Ta2AgCo3Ni2 (Cmmm) by DFT (PBEsol) => density of states N(E) averaged over approximately E$_F$ ± 0.2 eV 0.336 states/eV per atom, G$_{VRH}$ 114.0 GPa, Hill-averaged Young's modulus 293.9 GPa, ν (Hill average) 0.290, aggregate compressional wave velocity V$_P$ 5.508 km s⁻¹, transverse acoustic velocity v$_T$ in polycrystalline form 2.998 km s⁻¹
MnFe3P4 (Pmm2) by r2SCAN meta-GGA => density of states N(E) averaged over approximately E$_F$ ± 0.2 eV 0.688 states/eV per atom
Zr$_2$Au$_2$Al$_3$Ga (Fmmm, orthorhombic) by r2SCAN meta-GGA => density of states N(E) averaged over approximately E$_F$ ± 0.2 eV 0.384 states/eV per atom
PtCu3 (Pmm2), -3% uniaxial strain along [010], other dimensions held by LDA+SOC => density of states N(E) averaged over approximately E$_F$ ± 0.2 eV 0.355 states/eV per atom, mean Fermi velocity ⟨v$_F$⟩ 5.647 10⁵ m/s
Cu$_3$BiSe$_4$ (P$\bar{4}$3m, cubic) by HSE06 hybrid DFT => density of states N(E) averaged over approximately E$_F$ ± 0.2 eV 0.275 states/eV per atom
A15 Ti$_3$Ir by DFT-LDA => density of states N(E) averaged over approximately E$_F$ ± 0.2 eV 1.399 states/eV per atom
NpN$_2$ (Fm$\bar{3}$m, cubic) by DFT (PBEsol) => density of states N(E) averaged over approximately E$_F$ ± 0.2 eV 1.167 states/eV per atom, mean Fermi velocity ⟨v$_F$⟩ 1.199 10⁵ m/s, spin polarization near E$_F$ 96.40 %, G$_{VRH}$ 106.3 GPa, Hill-averaged Young's modulus 281.2 GPa, elastic stiffness constant C$_{11}$ 503.2 GPa
FeIr$_3$ (Pm$\bar{3}$m, cubic) by r2SCAN+SOC (remark: not the ground state; doubtful) => density of states N(E) averaged over approximately E$_F$ ± 0.2 eV 1.085 states/eV per atom
RuS$_2$ (P4$_2$/mnm, tetragonal) by DFT-LDA => density of states N(E) averaged over approximately E$_F$ ± 0.2 eV 0.367 states/eV per atom
Gd2BiO2 (I4/mmm), +2% biaxial strain in the (001) plane by LDA (VWN) => density of states N(E) averaged over approximately E$_F$ ± 0.2 eV 0.152 states/eV per atom, spin polarization near E$_F$ -11.97 %, maximum local spin moment 6.865 μ_B
Fe (Fm$\bar{3}$m, cubic), [001], [110] shear strain component = +2.4% by rVV10 => density of states N(E) averaged over approximately E$_F$ ± 0.2 eV 1.486 states/eV per atom, mean Fermi velocity ⟨v$_F$⟩ 3.784 10⁵ m/s, spin polarization near E$_F$ 3.50 %, maximum local spin moment 0.888 μ_B, elastic strain energy 10.27 meV per atom, τ 4.839 GPa [experiment: unstrained Fe (γ (fcc), Fm-3m): ordered moment 0.7 μB (for Fe, approximate, metastable γ-Fe at low temperature)]
Fe5Pt3 (I4/mmm), on the lattice of Fe5Co3 by SCAN+rVV10 => density of states N(E) averaged over approximately E$_F$ ± 0.2 eV 0.902 states/eV per atom, spin polarization near E$_F$ -75.05 %, maximum local spin moment 2.908 μ_B
PtMnPb2O6 (R-3) by HSE06 hybrid DFT => density of states N(E) averaged over approximately E$_F$ ± 0.2 eV 0.119 states/eV per atom, spin polarization near E$_F$ 87.52 %, maximum local spin moment 3.316 μ_B
Cr$_2$Ir (Cmcm, orthorhombic), biaxially strained by -3% in the (001) plane by r2SCAN meta-GGA (remark: doubtful: the average over energy may be far from the value at the Fermi level itself, and can even change the other way) => density of states N(E) averaged over approximately E$_F$ ± 0.2 eV 1.127 states/eV per atom
HfZr$_2$Ag (P4/mmm, tetragonal), +2% equibiaxial strain in (110), other strain components zero by AM05 => density of states N(E) averaged over approximately E$_F$ ± 0.2 eV 0.891 states/eV per atom, mean Fermi velocity ⟨v$_F$⟩ 2.616 10⁵ m/s
Pb$_2$HgZnSe$_4$ (Pmmm, orthorhombic) by WC => density of states N(E) averaged over approximately E$_F$ ± 0.2 eV 0.333 states/eV per atom
LaPt$_3$B (P4mm, tetragonal) by WC => density of states N(E) averaged over approximately E$_F$ ± 0.2 eV 0.135 states/eV per atom
FeBr$_4$ (I$\bar{4}$2m, tetragonal) by OFR2 => density of states N(E) averaged over approximately E$_F$ ± 0.2 eV 0.876 states/eV per atom, spin polarization near E$_F$ 98.84 %, maximum local spin moment 3.307 μ_B
Ti$_2$Si (I4/mcm, tetragonal), in the Ti$_2$Ge lattice by MS-B86bl => density of states N(E) averaged over approximately E$_F$ ± 0.2 eV 0.534 states/eV per atom
B20 PtAl (P2$_1$3, cubic), ε_[110] = +1.5%, uniaxial by DFT-LDA => density of states N(E) averaged over approximately E$_F$ ± 0.2 eV 0.210 states/eV per atom
Ba2Cu2PAs (P-6m2), +3% biaxial strain in the (10-10) plane, other dimensions held by r2SCAN meta-GGA => density of states N(E) averaged over approximately E$_F$ ± 0.2 eV 0.111 states/eV per atom, ⟨σ$_∥$⟩ (tension positive) 3.724 GPa
Ta$_2$W$_3$Pb (Cmmm, orthorhombic) by DFT (PBEsol) => density of states N(E) averaged over approximately E$_F$ ± 0.2 eV 0.596 states/eV per atom
Ga$_2$AsTe (P6$_3$/mmc, hexagonal) by HSE12 (remark: doubtful) => density of states N(E) averaged over approximately E$_F$ ± 0.2 eV 0.268 states/eV per atom
Ru2CeAs2 (I4/mmm), -1% biaxial strain in the (001) plane by PBEsol+SOC => density of states N(E) averaged over approximately E$_F$ ± 0.2 eV 1.354 states/eV per atom, maximum local spin moment 0.379 μ_B, largest magnitude of the atomic orbital moment μ$_L$ 0.322 μ_B
C2GeSi (R3m) by r2SCAN+rVV10 => density of states N(E) averaged over approximately E$_F$ ± 0.2 eV 0.212 states/eV per atom
Zr$_5$Cu$_2$Al (I4/mmm, tetragonal) by LDA (VWN) => density of states N(E) averaged over approximately E$_F$ ± 0.2 eV 0.805 states/eV per atom
In$_4$Sb (P$\bar{3}$m1, trigonal) by DFT-LDA => density of states N(E) averaged over approximately E$_F$ ± 0.2 eV 0.494 states/eV per atom
TiVGe4 (F222), +2.4% biaxial strain in the (001) plane by optB88-vdW => density of states N(E) averaged over approximately E$_F$ ± 0.2 eV 0.487 states/eV per atom
FeTi$_2$Si$_2$ (Immm, orthorhombic) by r2SCAN meta-GGA => density of states N(E) averaged over approximately E$_F$ ± 0.2 eV 0.685 states/eV per atom, G$_{VRH}$ 113.1 GPa, Hill-averaged Young's modulus 281.2 GPa, ν (Hill average) 0.243, aggregate compressional wave velocity V$_P$ 8.133 km s⁻¹, transverse acoustic velocity v$_T$ in polycrystalline form 4.739 km s⁻¹
RuCrCoGa (F$\bar{4}$3m, cubic) by r2SCAN meta-GGA (remark: doubtful) => density of states N(E) averaged over approximately E$_F$ ± 0.2 eV 0.268 states/eV per atom, mean Fermi velocity ⟨v$_F$⟩ 2.393 10⁵ m/s, spin polarization near E$_F$ 44.12 %, maximum local spin moment 1.931 μ_B
YMgAl$_4$ (F$\bar{4}$3m, cubic) by DFT (PBEsol) => density of states N(E) averaged over approximately E$_F$ ± 0.2 eV 0.709 states/eV per atom
GdSc$_2$ZnN (P4/mmm, tetragonal) by TM => density of states N(E) averaged over approximately E$_F$ ± 0.2 eV 0.742 states/eV per atom, spin polarization near E$_F$ -29.64 %, maximum local spin moment 6.855 μ_B